Simulation summary

compound	space group	system	theory	remark	result
GdYO2	P63/mmc	interstitial As	r2SCAN	-	binding energy of an extra arsenic atom to the host lattice -0.47 eV; relaxation volume of one As interstitial 10.4 Å^3; ΔM_tot of the cell on adding one As atom 0.07 Bohr magnetons
n = 3 Ruddlesden–Popper Sr4Ti3O10	-	arsenic interstitial defect (As_i)	r2SCAN	with one O atom pushed out of its site	binding energy of an extra arsenic atom to the host lattice -4.72 eV; relaxation volume of one As interstitial 27.3 Å^3
In2Te	P-3m1	arsenic interstitial defect (As_i)	r2SCAN+rVV10	-	binding energy of an extra arsenic atom to the host lattice -0.97 eV; relaxation volume of one As interstitial 47.5 Å^3; ΔM_tot of the cell on adding one As atom 0.00 Bohr magnetons
ordered Mg0.5Cd0.5O	R-3m	arsenic interstitial defect (As_i)	r2SCAN	-	binding energy of an extra arsenic atom to the host lattice -6.70 eV; relaxation volume of one As interstitial 34.5 Å^3; ΔM_tot of the cell on adding one As atom 1 Bohr magnetons
CoCN2	P63/mmc	arsenic interstitial defect (As_i)	r2SCAN	-	binding energy of an extra arsenic atom to the host lattice -4.38 eV; relaxation volume of one As interstitial 19.7 Å^3; ΔM_tot of the cell on adding one As atom 1 Bohr magnetons